InAl3P2As2(0 1 0) (space group Cm, no. 8), 6.0 Å thin film | N12-SX | ionization potential 5.74 eV
ReSTe (space group P-1, no. 2), 2D sheet, 1L | HSE06+D3 | ionization potential 5.50 eV
copper(III) fluoride (space group C2/m, no. 12), 2D sheet, 2-layer stack | rVV10 | ionization potential 9.61 eV
TlAsTe2(11-20) (space group R3m, no. 160), 6.2 Å thin film | r2SCAN meta-GGA | ionization potential 4.91 eV
InGa2Al2N5(1 1 0) (space group I4mm, no. 107), 4.3 Å thin film | DFT-LDA | ionization potential 4.67 eV
LaNb2O6 (space group C2/m), (110) surface, 14.7 Å film | r2SCAN meta-GGA | ionization potential 3.72 eV
Sr2CdTeO6(0 1 0) (space group C2/m, no. 12), 11.5 Å thin film | DFT-LDA | ionization potential 6.41 eV
cesium magnesium iodide(10-10) (space group P63/mmc, no. 194), 14.1 Å thin film | HSE06 hybrid DFT | ionization potential 5.95 eV
Ga3N2P(1 1 0) (space group Cmc21, no. 36), 10.2 Å thin film | TASK | ionization potential 5.93 eV
ScNbCo2Sb2(1 0 0) (space group Pmn21, no. 31), 10.5 Å thin film | r²SCAN+rVV10 | ionization potential 4.17 eV
silicon phosphide (space group R-3m, no. 166), 2D sheet, 2-layer stack | mTASK | ionization potential 5.67 eV
PbF3(0 0 1) (space group Fm-3m, no. 225), 13.5 Å thin film | DFT-LDA | ionization potential 8.70 eV
KNaC2(0 1 0) (space group Pnma, no. 62), 5.4 Å thin film | HSE06 hybrid DFT | ionization potential 4.90 eV
ZnP2 (space group Pna21), (100) surface, 13.8 Å film | PBEsol+D3(BJ) | ionization potential 5.02 eV
MgHN (space group Ama2), (110) surface, 7.0 Å film | HSE06 hybrid DFT | ionization potential 5.27 eV
Y2NBi, film with its surfaces parallel to the (100) planes, thickness: approx. 11 Å, indexing: ordered cell, substitution: Lu for outermost Y | HSE06 hybrid DFT (remark: doubtful: the k-points may have missed a band edge, or a crossing of bands) | ionization potential 3.42 eV